Calculated properties

Within DFT (PBE), GeIr3PdSi (No. 51) (pressurized to 12 GPa) is found to have a lattice constant a of 5.408 Å, a lattice constant b of 3.873 Å, a lattice constant c of 7.962 Å, a density of 15.61 g/cm³, a mean distance to the nearest neighbour of 2.470 Å and a shortest distance from Ge to its first shell of neighbours of 2.441 Å.
Within PBE+U, Ba3Ni2O6Sr (No. 9) is found to have a calculated gap between filled and empty bands at the mesh's k-points, which can be wider than the band gap (0 if under 0.1 eV) of 2.78 eV.
Within PBE+D3(BJ), GaIn2Sb3 (No. 119) is found to have a volume of 33.3 Å³/atom.
GdNi5 (No. 191) (uniaxial strain ε = -3% along [11-20]) was studied in LDA+U, where its density of states within about 0.2 eV of the Fermi level equals 1.126 states/eV per atom, its spin polarisation near the Fermi level equals 15.67 % and its largest spin moment on one atom equals 6.934 μB.